free-standing HfO$_2$ slab (parent phase: antipolar orthorhombic Pbca, orientation: (211), cation layers: 5), indexed on a 10.0 × 5.2 × 5.0 Å cell, bare | r2SCAN+rVV10 (remark: not checked against measurements) | average bond length in cation layer 1 from the surface (averaged over both surfaces) 2.110 Å | average bond length in cation layer 2 from the surface (averaged over both surfaces) 2.131 Å | average bond length in cation layer 3 from the surface (averaged over both surfaces) 2.132 Å
free-standing (111) slab of polar orthorhombic (Pca21) ZrO$_2$ with 5 cation layers, polar axis c, 1×2 cell, with 1 × (F⁻ added on the positive face and O replaced by F on the negative face) per 92 Å² cell | r2SCAN+rVV10 (remark: not checked against measurements) | layer-averaged bond length for cation layer 1 (layer 1 at the positive polar face) 2.119 Å | layer-averaged bond length for cation layer 2 (layer 1 at the positive polar face) 2.143 Å | layer-averaged bond length for cation layer 3 (layer 1 at the positive polar face) 2.145 Å | layer-averaged bond length for cation layer 4 (layer 1 at the positive polar face) 2.145 Å | layer-averaged bond length for cation layer 5 (layer 1 at the positive polar face) 2.122 Å
free-standing ($\bar{1}$11) slab of monoclinic (P21/c) Hf$_{0.5}$Zr$_{0.5}$O$_2$ with 5 cation layers, Hf and Zr in alternate planes, with 2 × (O replaced by 2 F) on each face per 44 Å² cell | r2SCAN+rVV10 (remark: not checked against measurements) | bond length averaged over cation layer 1 counting inward from the surface with the higher vacuum level E$_{vac}$ 2.087 Å | bond length averaged over cation layer 2 counting inward from the surface with the higher vacuum level E$_{vac}$ 2.130 Å | bond length averaged over cation layer 3 counting inward from the surface with the higher vacuum level E$_{vac}$ 2.133 Å | bond length averaged over cation layer 4 counting inward from the surface with the higher vacuum level E$_{vac}$ 2.135 Å | bond length averaged over cation layer 5 counting inward from the surface with the higher vacuum level E$_{vac}$ 2.119 Å